At the r2SCAN with spin–orbit coupling level, ZnF6 in No. 2 shows a spin splitting ΔE_VB of 0.00 meV, a valence-band spin-splitting constant of 0.00 eV Å, a conduction-electron spin splitting of 0.00 meV and a spin-splitting strength α in the conduction band of 0.00 eV Å.
According to r2SCAN with spin–orbit coupling, ScAgCs2Cl6 in No. 225 has a spin splitting ΔE_VB of 0.00 meV, a valence-band spin-splitting constant of 0.00 eV Å, a conduction-electron spin splitting of 0.00 meV and a spin-splitting strength α in the conduction band of 0.00 eV Å.
According to r2SCAN with spin–orbit coupling, RbLiSnCl4 in P21/m has a spin splitting ΔE_VB of 0.00 meV, a valence-band spin-splitting constant of 0.00 eV Å, a conduction-electron spin splitting of 0.00 meV and a spin-splitting strength α in the conduction band of 0.00 eV Å.
At the r2SCAN with spin–orbit coupling level, C26H8F2N4S4 in No. 2 shows a spin splitting ΔE_VB of 0.00 meV, a valence-band spin-splitting constant of 0.00 eV Å, a conduction-electron spin splitting of 0.00 meV and a spin-splitting strength α in the conduction band of 0.00 eV Å.
At the r2SCAN with spin–orbit coupling level, RuTlRbBr6 in No. 149 shows a spin splitting ΔE_VB of 67 meV, a valence-band spin-splitting constant of 0.37 eV Å, a conduction-electron spin splitting of 29 meV and a spin-splitting strength α in the conduction band of 0.20 eV Å.
At the r2SCAN with spin–orbit coupling level, RaLa2Br8 in C2/m shows a spin splitting ΔE_VB of 0.00 meV, a valence-band spin-splitting constant of 0.00 eV Å, a conduction-electron spin splitting of 0.00 meV and a spin-splitting strength α in the conduction band of 0.00 eV Å.
According to r2SCAN with spin–orbit coupling, ZnMgSrF6 in No. 163 has a spin splitting ΔE_VB of 0.00 meV, a valence-band spin-splitting constant of 0.00 eV Å, a conduction-electron spin splitting of 0.00 meV and a spin-splitting strength α in the conduction band of 0.00 eV Å.
According to r2SCAN with spin–orbit coupling, α-Hf2O(PO4)2 in C2/m has a spin splitting ΔE_VB of 0.00 meV, a valence-band spin-splitting constant of 0.00 eV Å, a conduction-electron spin splitting of 0.00 meV and a spin-splitting strength α in the conduction band of 0.00 eV Å.
At the r2SCAN with spin–orbit coupling level, LaC6N9 in No. 63 shows a spin splitting ΔE_VB of 0.00 meV, a valence-band spin-splitting constant of 0.00 eV Å, a conduction-electron spin splitting of 0.00 meV and a spin-splitting strength α in the conduction band of 0.00 eV Å.
According to r2SCAN with spin–orbit coupling, Rb2ZrSe3 in Cmcm has a spin splitting ΔE_VB of 0.00 meV, a valence-band spin-splitting constant of 0.00 eV Å, a conduction-electron spin splitting of 0.00 meV and a spin-splitting strength α in the conduction band of 0.00 eV Å.
At the r2SCAN with spin–orbit coupling level, Li2CdSiS4 in Pmn21 shows a spin splitting ΔE_VB of 0.00 meV and a conduction-electron spin splitting of 0.00 meV.
At the r2SCAN with spin–orbit coupling level, Na2Si3O7·H2O in No. 14 shows a spin splitting ΔE_VB of 0.00 meV, a valence-band spin-splitting constant of 0.00 eV Å, a conduction-electron spin splitting of 0.00 meV and a spin-splitting strength α in the conduction band of 0.00 eV Å.